Computed values

According to DFT (r2SCAN), migration of the F interstitial in Cu in Fm-3m (remark: not checked against measurements) has a migration barrier for diffusion in three dimensions (without zero-point energy) of 0.21 eV and a migration barrier for diffusion in three dimensions (with zero-point energy) of 0.21 eV.